CdCrF₅ in C2/c | r²SCAN+U shifted to the HSE06 gap | lowest photon energy with direct absorption coefficient α_dir ≥ 1 μm⁻¹ 5.83 eV | calculated absorption edge offset above Eg 0.72 eV | lowest photon energy with direct absorption coefficient α_dir ≥ 10 μm⁻¹ 7.53 eV | direct-transition absorption coefficient α(589 nm) 0.00 per μm | ideal solar cell efficiency for a 0.5 μm thick absorber with direct absorption only 0.0 %
Ca₂IBr₃ in R3̄m | r²SCAN+rVV10 shifted to the HSE06 gap | lowest photon energy with direct absorption coefficient α_dir ≥ 1 μm⁻¹ 5.33 eV | calculated absorption edge offset above Eg 0.23 eV | lowest photon energy with direct absorption coefficient α_dir ≥ 10 μm⁻¹ 5.91 eV | direct-transition absorption coefficient α(589 nm) 0.00 per μm | ideal solar cell efficiency for a 0.5 μm thick absorber with direct absorption only 0.0 %
Rb₂CoMnBr₆ in P1̄ | r²SCAN+U+rVV10 shifted to the HSE06 gap | lowest photon energy with direct absorption coefficient α_dir ≥ 1 μm⁻¹ 3.57 eV | calculated absorption edge offset above Eg 0.25 eV | lowest photon energy with direct absorption coefficient α_dir ≥ 10 μm⁻¹ 3.97 eV | direct-transition absorption coefficient α(589 nm) 0.00 per μm | ideal solar cell efficiency for a 0.5 μm thick absorber with direct absorption only 1.0 %
Zn₂Sn₃O₈ in P6₃mc | r²SCAN shifted to the HSE06 gap | lowest photon energy with direct absorption coefficient α_dir ≥ 1 μm⁻¹ 3.58 eV | calculated absorption edge offset above Eg 0.34 eV | lowest photon energy with direct absorption coefficient α_dir ≥ 10 μm⁻¹ 4.68 eV | direct-transition absorption coefficient α(589 nm) 0.00 per μm | ideal solar cell efficiency for a 0.5 μm thick absorber with direct absorption only 1.0 %